DFT results

| crystal | space group | functional | spin Hall conductivity in r2SCAN [ħ/e S/cm] | spin Hall conductivity in r2SCAN with the spin along its own flow [ħ/e S/cm] |
|---|---|---|---|---|
| Ca3Pb2Pd2 | Pbcm | r2SCAN, intrinsic part, bands filled at 300 K | 170 | 264 |
| Hf3N | R-3c | r2SCAN, intrinsic part, bands filled at 300 K | -223 | 31 |